{"formula": "AgZrO3", "sg": "Im-3", "xc": "r²SCAN", "remark": "the magnetic order is undecided", "net magnetic moment μ [μ_B/atom]": 0.1}
{"formula": "BaCu3NbO5", "sg": "I4mm", "xc": "r²SCAN", "net magnetic moment μ [μ_B/atom]": 0.0}